Computed values

ScF3(100) at its fivefold site, reaction Sc(CH3CN)2* + 3 F* → Sc vacancy + ScF3(CH3CN)2(g) at a top Sc atom (originally bonded to 5 F), 1.62 nm² cell / HSE06-D3(BJ)//r²SCAN+rVV10 (remark: not checked against measurements; a state may be metastable; includes a rearrangement of the surface; the vacancy's form may be peculiar to r2SCAN+rVV10) / energy change on desorption of the etch product: 5.83 eV
α-PdCl2(110), reaction Pd(NMe3)* + 2 Cl* → Pd vacancy + PdCl2(NMe3)(g) at a top Pd atom (originally bonded to 4 Cl), periodic surface cell, 1.55 nm² in area / RPBE//r²SCAN+rVV10 (remark: not checked against measurements; a state may be metastable) / energy change on desorption of the etch product: 1.13 eV
(110) facet of MgF2, reaction Mg(CH3COO)* + F* → Mg vacancy + MgF(CH3COO)(g) at a top Mg atom (originally bonded to 5 F), periodic surface cell, 1.58 nm² in area / ωB97M-V//r²SCAN+rVV10 (remark: not checked against measurements) / energy change on desorption of the etch product: 6.00 eV
(10-10) facet of LaCl3, reaction La(DME)* + 3 Cl* → La vacancy + LaCl3(DME)(g) (DME = 1,2-dimethoxyethane) at a top La atom (originally bonded to 8 Cl), periodic surface cell, 1.96 nm² in area / ωB97M-V//r²SCAN+rVV10 (remark: not checked against measurements) / energy change on desorption of the etch product: 4.88 eV
BaF2(111), reaction Ba(Me2amd)* + F* → Ba vacancy + BaF(Me2amd)(g) (Me2amd = N,N'-dimethylacetamidinate) at a top Ba atom (originally bonded to 7 F), 1.48 nm² cell / ωB97M-V//r²SCAN+rVV10 (remark: not checked against measurements) / energy change on desorption of the etch product: 5.51 eV
(10-14) facet of MnCl2, reaction Mn(CH3COO)* + Cl* → Mn vacancy + MnCl(CH3COO)(g) at a top Mn atom (originally bonded to 5 Cl), periodic surface cell, 1.58 nm² in area / ωB97M-V//r²SCAN+rVV10 (remark: not checked against measurements) / energy change on desorption of the etch product: 3.17 eV
SnO2(110) (rutile, fluorinated, F coverage 9.3 nm⁻²), reaction Sn(NMe3)* + 4 F* → Sn vacancy + SnF4(NMe3)(g) at a top Sn atom (originally bonded to 5 O and 1 F), periodic surface cell, 1.29 nm² in area / HSE06-D3(BJ)//r²SCAN+rVV10 (remark: not checked against measurements; a state may be metastable; sensitive to the slab's thickness) / energy change on desorption of the etch product: 4.62 eV
clean (111) surface of Cu2O, reaction CuCl(TMEDA)* + H* (on O) → Cu vacancy holding 1 H + CuCl(TMEDA)(g) (TMEDA = tetramethylethylenediamine) at a top Cu atom (originally bonded to 1 O), periodic surface cell, 1.24 nm² in area / rev-vdW-DF2//r²SCAN+rVV10 (remark: not checked against measurements; another spin state is close in energy; its electronic state is in doubt) / energy change on desorption of the etch product: 2.77 eV
β-ZrF4(100), reaction Zr(NMe3)* + 4 F* → Zr vacancy + ZrF4(NMe3)(g) at a top Zr atom (originally bonded to 6 F), 1.54 nm² cell / ωB97M-V//r²SCAN+rVV10 (remark: not checked against measurements) / energy change on desorption of the etch product: 4.05 eV
α-AlF3(01-12) + 1 AlF3, reaction Al(OiPr)2* + F* → AlF(OiPr)2(g) at the added Al atom (originally bonded to 5 F), periodic surface cell, 1.92 nm² in area / RPBE//r²SCAN+rVV10 (remark: not checked against measurements) / energy change on desorption of the etch product: 1.80 eV
fluorinated anatase TiO2(101), with 10.3 F per nm², reaction Ti(HCOO)* + 3 F* → Ti vacancy + TiF3(HCOO)(g) at a top Ti atom (originally bonded to 4 O and 2 F), 1.16 nm² cell / ωB97M-V//r²SCAN+rVV10 (remark: not checked against measurements) / energy change on desorption of the etch product: 3.59 eV
m-ZrO2(-111) fluorinated to 18.0 F per nm², reaction Zr(C2H5)3* + F* → Zr vacancy + ZrF(C2H5)3(g) at a top Zr atom (originally bonded to 6 F; already out on the surface, 6.4 Å from its lattice site), 1.33 nm² supercell with the surface rebuilt / RPBE//r²SCAN+rVV10 (remark: not checked against measurements; the last uptake includes an O atom's return to its site; the surface has many rebuilt forms, and lower ones may exist; the surface is metastable, as it has a lower form) / energy change on desorption of the etch product: 0.38 eV
NiCl2(10-14) with one added NiCl2 unit, reaction Ni(TMEDA)* + 2 Cl* → NiCl2(TMEDA)(g) (TMEDA = tetramethylethylenediamine) at the added Ni atom (originally bonded to 4 Cl), 1.44 nm² cell / r²SCAN+rVV10 (remark: not checked against measurements) / energy change on desorption of the etch product: 1.95 eV
GaF3(01-12) with one added GaF3 unit, reaction Ga(NMe2)3* → Ga(NMe2)3(g) at the added Ga atom (originally bonded to 6 F), periodic surface cell, 2.01 nm² in area / HSE06-D3(BJ)//r²SCAN+rVV10 (remark: not checked against measurements) / energy change on desorption of the etch product: 3.70 eV
FeF3(01-12) at its fivefold site, reaction FeCl3* → Fe vacancy + FeCl3(g) at a top Fe atom (originally bonded to 5 F), 1.33 nm² cell / rev-vdW-DF2//r²SCAN+rVV10 (remark: not checked against measurements; a state may be metastable) / energy change on desorption of the etch product: 2.04 eV
(01-12) facet of InF3, reaction In(CH3CN)2* + 3 F* → In vacancy + InF3(CH3CN)2(g) at a top In atom (originally bonded to 6 F), periodic surface cell, 1.17 nm² in area / RPBE//r²SCAN+rVV10 (remark: not checked against measurements; a state may be metastable) / energy change on desorption of the etch product: 1.78 eV
amorphous HfOF2, reaction Hf(NMe2)2* + 2 F* → Hf vacancy + HfF2(NMe2)2(g) at a top Hf atom (originally bonded to 6 F), 1.39 nm² cell / r²SCAN+rVV10 (remark: not checked against measurements; one site of one small amorphous model) / energy change on desorption of the etch product: 3.85 eV
CaF2(111), reaction Ca(TMEDA)* + 2 F* → Ca vacancy + CaF2(TMEDA)(g) (TMEDA = tetramethylethylenediamine) at a top Ca atom (originally bonded to 7 F), 1.52 nm² cell / rev-vdW-DF2//r²SCAN+rVV10 (remark: not checked against measurements) / energy change on desorption of the etch product: 5.09 eV
(100) facet of LiF, reaction Li(CF3COO)* → Li vacancy + Li(CF3COO)(g) at a top Li atom (originally bonded to 5 F), periodic surface cell, 1.18 nm² in area / RPBE//r²SCAN+rVV10 (remark: not checked against measurements) / energy change on desorption of the etch product: 1.96 eV